Computed values

Formula & System & Method & Remark & Quadrupole coupling C_Q of ¹⁷O [MHz] \\
\hline
low-density a-InGaZnO4 model with ρ = 5.24 g·cm⁻³ & O atom (bonded to 2 In and 1 Ga; 3.14 Å from the defect) at interstitial H (charge -1; as a hydroxyl; nearest metals Zn at 2.4 Å, In at 2.6 Å, In at 3.0 Å, Ga at 3.2 Å and Ga at 3.2 Å) & LAK on r²SCAN geometries & such values missed their lab check; a learned potential made the glass; metals trap two of the electrons, and in HSE06 such forms are almost never as stable as charge +1; includes a lasting rearrangement of the glass & 4.26 \\